Within r2SCAN on r2SCAN+rVV10 geometries, a vacuum-separated ZrO₂ (001) slab containing 6 cation layers and constructed from the monoclinic structure (space group P21/c) (2×1 lateral cell (54 Å²), no adsorbates, 1 substitutional Sr at Zr sites and 1 V_O, dopants in the subsurface cation layer) (remark: not checked against measurements) is found to have a solution energy relative to rock-salt SrO and monoclinic ZrO₂ of 0.294 eV per Sr and a doping-induced change in the vacuum level difference (dopant-side surface minus opposite surface) of -1.02 eV.